{"compound": "RhPt8Al2 (001)", "space_group": "C2/m", "system": "11.8 Å film", "method": "WC", "remark": "doubtful: it includes the strain energy of another functional's geometry", "surface energy per unit area [J/m²]": 2.2}
{"compound": "K2PbSeTe (010)", "space_group": "P21/m", "system": "6.8 Å film", "method": "PBEsol+D3", "remark": "doubtful: it includes the strain energy of another functional's geometry", "surface energy per unit area [J/m²]": 0.3}
{"compound": "CuGeSiP3 (010)", "space_group": "Cm", "system": "5.6 Å film", "method": "r2SCAN", "surface energy per unit area [J/m²]": 0.9}
{"compound": "α-lithium magnesium nitride (110)", "space_group": "F-43m", "system": "8.8 Å film", "method": "r2SCAN+rVV10", "remark": "doubtful: it includes the strain energy of another functional's geometry", "surface energy per unit area [J/m²]": 1.7}
{"compound": "Ca6ZnGa (100)", "space_group": "I4/mmm", "system": "5.2 Å film", "method": "MACE-MPA-0 (machine-learned potential)", "surface energy per unit area [J/m²]": 0.5}
{"compound": "MgHg2Te3 (100)", "space_group": "Cmc21", "system": "6.9 Å film", "method": "r2SCAN", "surface energy per unit area [J/m²]": 0.1}
{"compound": "MnCoGe (10-10)", "space_group": "P-62m", "system": "5.3 Å film", "method": "MACE-MPA-0 (machine-learned potential)", "surface energy per unit area [J/m²]": 1.7}
{"compound": "ordered Ga0.5Al0.5As0.5Sb0.5 (11-20)", "space_group": "R3m", "system": "4.2 Å film", "method": "r2SCAN", "surface energy per unit area [J/m²]": 0.5}
{"compound": "Ba2Pt4InSn", "space_group": "P-3m1", "system": "(10-10) surface, 4.0 Å film", "method": "r2SCAN", "surface energy per unit area [J/m²]": 1.1}
{"compound": "Nb3Ni5Sb5 (100)", "space_group": "C2", "system": "4.6 Å film", "method": "LDA", "remark": "doubtful: it includes the strain energy of another functional's geometry", "surface energy per unit area [J/m²]": 1.9}
{"compound": "Ca3Mg4La", "space_group": "P4/mmm", "system": "(110) surface, 8.3 Å film", "method": "r2SCAN+SOC", "remark": "doubtful: it includes the strain energy of another functional's geometry", "surface energy per unit area [J/m²]": 0.7}
{"compound": "Y5Te", "space_group": "P4/mmm", "system": "(110) surface, 10.7 Å film", "method": "r2SCAN", "surface energy per unit area [J/m²]": 0.9}
{"compound": "Sc3BiTe2 (001)", "space_group": "I4/mmm", "system": "8.8 Å film", "method": "HSE06", "remark": "doubtful: it includes the strain energy of another functional's geometry", "surface energy per unit area [J/m²]": 0.4}
{"compound": "vanadyl molybdate (VMoO5)", "space_group": "Cm", "system": "(010) facet, 9.3 Å film", "method": "BLYP", "remark": "doubtful: it includes the strain energy of another functional's geometry", "surface energy per unit area [J/m²]": 0.5}
{"compound": "Nb2VAu2 (001)", "space_group": "I4/mmm", "system": "7.6 Å film", "method": "PET-OMAD-S (machine-learned potential)", "surface energy per unit area [J/m²]": 1.5}
{"compound": "CaYPt4In2 (11-20)", "space_group": "P-6m2", "system": "9.1 Å film", "method": "HSE12", "remark": "doubtful: it includes the strain energy of another functional's geometry", "surface energy per unit area [J/m²]": 1.2}
{"compound": "Pd8ZnIn2 (110)", "space_group": "C2/m", "system": "7.8 Å film", "method": "HSE06", "remark": "doubtful: it includes the strain energy of another functional's geometry", "surface energy per unit area [J/m²]": 1.4}
{"compound": "PtAu4Ag", "space_group": "Cmc21", "system": "(110) surface, 8.4 Å film", "method": "r2SCAN", "surface energy per unit area [J/m²]": 1.1}
{"compound": "Sc4AgZn (101)", "space_group": "P4/mmm", "system": "9.4 Å film", "method": "HSE06", "remark": "doubtful: it includes the strain energy of another functional's geometry", "surface energy per unit area [J/m²]": 1.5}
{"compound": "Y2Rh2Zn (100)", "space_group": "C2/c", "system": "19.1 Å film", "method": "PET-OMat-S (machine-learned potential)", "surface energy per unit area [J/m²]": 1.2}
{"compound": "PdNi2Al3 (110)", "space_group": "P4/mmm", "system": "4.1 Å film", "method": "HSE03", "remark": "doubtful: it includes the strain energy of another functional's geometry", "surface energy per unit area [J/m²]": 1.6}
{"compound": "FeRhCo2", "space_group": "I-4m2", "system": "(100) surface, 5.4 Å film", "method": "HSE06", "remark": "doubtful: it includes the strain energy of another functional's geometry", "surface energy per unit area [J/m²]": 1.9}
{"compound": "SrSn2Te3 (100)", "space_group": "Immm", "system": "9.1 Å film", "method": "MACE-MPA-0 (machine-learned potential)", "surface energy per unit area [J/m²]": 0.2}
{"compound": "Zr3InC (100)", "space_group": "C2/m", "system": "9.7 Å film", "method": "PET-MAD-S 1.6 (machine-learned potential)", "surface energy per unit area [J/m²]": 1.6}
{"compound": "La2Y2Ge2O (100)", "space_group": "I4/mmm", "system": "9.1 Å film", "method": "r2SCAN+D3(BJ)-ATM", "surface energy per unit area [J/m²]": 1.2}
{"compound": "In2V2O7", "space_group": "C2/m", "system": "(110) surface, 10.3 Å film", "method": "vdW-DF-cx", "remark": "doubtful: it includes the strain energy of another functional's geometry", "surface energy per unit area [J/m²]": 0.7}
{"compound": "VSnS4 (001)", "space_group": "P21/c", "system": "9.3 Å film", "method": "PBEsol", "surface energy per unit area [J/m²]": 0.4}
{"compound": "PdAuAg4 (100)", "space_group": "C2/m", "system": "17.0 Å film", "method": "r2SCAN", "surface energy per unit area [J/m²]": 1.1}
{"compound": "KNa2P", "space_group": "Fm-3m", "system": "(110) surface, 5.1 Å film", "method": "HSE12s", "remark": "doubtful: it includes the strain energy of another functional's geometry", "surface energy per unit area [J/m²]": 0.3}
{"compound": "ordered Mg0.2Cd0.8O (100)", "space_group": "I-4", "system": "15.7 Å film", "method": "r2SCAN", "remark": "doubtful: it includes the strain energy of another functional's geometry", "surface energy per unit area [J/m²]": 1.6}
{"compound": "ZrNbSn (001)", "space_group": "I4/mmm", "system": "15.4 Å film", "method": "MACE-MPA-0 (machine-learned potential)", "surface energy per unit area [J/m²]": 1.1}
{"compound": "Fe3Co2", "space_group": "I4/mmm", "system": "(001) surface, 14.1 Å film", "method": "r2SCAN", "remark": "doubtful: it includes the strain energy of another functional's geometry", "surface energy per unit area [J/m²]": 2.8}